crystal  functional  remark  result
CuSe2(101) [Pnnm] contact on ZnCl2(010) [Pna21]  r2SCAN+rVV10 with HSE06 band edges  this method failed a lab check: a barrier's change between two metals on one substrate  electron barrier 2.67 eV; hole barrier 2.90 eV
Ti2AlC(0001) [P63/mmc] contact on ScPtSb(110) [F-43m]  r2SCAN+rVV10 with HSE06 band edges  this method failed a lab check: a barrier's change between two metals on one substrate  electron barrier 0.674 eV; hole barrier 0.103 eV
Au(111) [Fm-3m] contact on YNiSb(110) [F-43m]  r2SCAN+rVV10 with HSE06 band edges  this method failed a lab check: a barrier's change between two metals on one substrate  electron barrier 0.223 eV; hole barrier 0.178 eV
CoGa(110) [Pm-3m] contact on SrTiN2(001) [P4/nmm]  r2SCAN+rVV10 with HSE06 band edges  this method failed a lab check: a barrier's change between two metals on one substrate  electron barrier 1.51 eV; hole barrier 0.407 eV
ErSb on AlGaSb2(001)  r2SCAN with HSE06 band edges  this method failed a lab check: a barrier's change between two contacts on one III–V crystal; this method failed a lab check: a barrier's change between two nitrides or other such compounds on Si or Ge; 4f levels left out  electron barrier 0.827 eV; hole barrier 0.0211 eV
NiS(10-11) [R3m] contact on PdF4(100) [Fdd2]  r2SCAN+rVV10 with HSE06 band edges  this method failed a lab check: a barrier's change between two metals on one substrate  electron barrier 0.987 eV; hole barrier 1.97 eV
TiN(100) [Fm-3m] contact on YN(100) [Fm-3m]  r2SCAN+rVV10 with HSE06 band edges  this method failed a lab check: a barrier's change between two metals on one substrate  electron barrier -0.212 eV; hole barrier 1.28 eV
Mo(100) [Im-3m] contact on Sr4As2O(001) [I4/mmm]  r2SCAN+rVV10 with HSE06 band edges  this method failed a lab check: a barrier's change between two metals on one substrate  electron barrier 0.0734 eV; hole barrier 1.67 eV
Cu(001) in contact with scheelite-structured LiYF4(112)  r2SCAN+rVV10 with HSE06 band edges  -  electron barrier 3.94 eV
amorphous Al0.9Sn0.1O1.55/GaN insulator-semiconductor interface  r2SCAN with hybrid band edges  a learned potential made the glass; this method failed a lab check: barrier for electrons  electron barrier 1.26 eV
MoSi2(101) [I4/mmm] contact on CuScS2(11-20) [P3m1]  r2SCAN+rVV10 with HSE06 band edges  this method failed a lab check: a barrier's change between two metals on one substrate  electron barrier 0.645 eV; hole barrier 1.20 eV
Mo(110) in contact with rutile-structured MgF2(101)  r2SCAN+rVV10 with HSE06 band edges  -  electron barrier 3.06 eV